Computed values

Formula  Space group  System  Method  Remark  Result
Cu2Sb  P4/nmm  -  GGA-PBE  -  near-Fermi-level density of states (DOS, window half-width ≈ 0.4 eV) 0.302 states/eV per atom
hexagonal Al3V3N8  P-6  neutral nitrogen vacancy (next to 3 Al), 28-atom supercell  GGA-PBE  doubtful  near-Fermi-level density of states (DOS, window half-width ≈ 0.4 eV) 0.210 states/eV per atom
tetragonal TiVO4  P-421m  -  GGA-PBEsol  -  near-Fermi-level density of states (DOS, window half-width ≈ 0.4 eV) 0.394 states/eV per atom; spin polarization near EF 81.08 %; highest spin magnetic moment among all atomic sites 0.725 μ_B
TiMo3Te8  Pm  Bi substituting for Te (site 3 of 8), 6.25% Bi  PBE+D3(BJ)  -  near-Fermi-level density of states (DOS, window half-width ≈ 0.4 eV) 0.484 states/eV per atom
hexagonal Ta2Nb3N5  P-6m2  substitutional molybdenum on the tantalum site, 1/8 substitution  r2SCAN meta-GGA  -  near-Fermi-level density of states (DOS, window half-width ≈ 0.4 eV) 0.074 states/eV per atom
monoclinic Hf3Zr2N5  C2/m  substitutional oxygen on the nitrogen site (site 2 of 3), 1/15 substitution  GGA-PBE  -  near-Fermi-level density of states (DOS, window half-width ≈ 0.4 eV) 0.313 states/eV per atom
tetragonal Fe4AsP  P4mm  substitutional zinc on the arsenic site, 25% Zn substitution  rev-vdW-DF2  not the ground state  near-Fermi-level density of states (DOS, window half-width ≈ 0.4 eV) 1.015 states/eV per atom; spin polarization near EF -57.94 %; total spin magnetic moment of the cell 25.77 μ_B; highest spin magnetic moment among all atomic sites 2.128 μ_B
TaWSSe3  P3m1  Te substituting for S, 1 in 4  vdW-DF2  -  near-Fermi-level density of states (DOS, window half-width ≈ 0.4 eV) 0.338 states/eV per atom
MgTaReZn  F-43m  Mo substituting for Re, 1 in 8  GGA-PBEsol  -  near-Fermi-level density of states (DOS, window half-width ≈ 0.4 eV) 0.572 states/eV per atom
tetragonal cobalt disilicide (CoSi2)  I4/mmm  substitutional nickel on the silicon site, 1-in-16 doping, with -0.8% equibiaxial strain parallel to (001)  GGA-PBE  -  near-Fermi-level density of states (DOS, window half-width ≈ 0.4 eV) 0.425 states/eV per atom
ZrTaSnSe6  P3m1  -  r2SCAN+D3(BJ)  doubtful  near-Fermi-level density of states (DOS, window half-width ≈ 0.4 eV) 0.253 states/eV per atom
hexagonal SrAu5  P6/mmm  neutral gold vacancy (8-fold site), 54-atom supercell  r2SCAN meta-GGA  -  near-Fermi-level density of states (DOS, window half-width ≈ 0.4 eV) 0.326 states/eV per atom
trigonal HfSnSe3Te  P3m1  -  LDA (VWN)  -  near-Fermi-level density of states (DOS, window half-width ≈ 0.4 eV) 0.173 states/eV per atom
tetragonal Re3MoO12  P4/mmm  substitutional nitrogen on the oxygen site (site 4 of 4), 1/24 substitution  WC  doubtful  near-Fermi-level density of states (DOS, window half-width ≈ 0.4 eV) 0.198 states/eV per atom
tetragonal cesium superoxide (CsO2)  I4/mmm  with -2% equibiaxial strain applied parallel to (001)  DFT-LDA  -  near-Fermi-level density of states (DOS, window half-width ≈ 0.4 eV) 1.398 states/eV per atom
tetragonal ScMg2  I41/amd  substitutional indium on the magnesium site (next to 7 Mg and 7 Sc), 12.5% In substitution  DFT-LDA  -  near-Fermi-level density of states (DOS, window half-width ≈ 0.4 eV) 0.908 states/eV per atom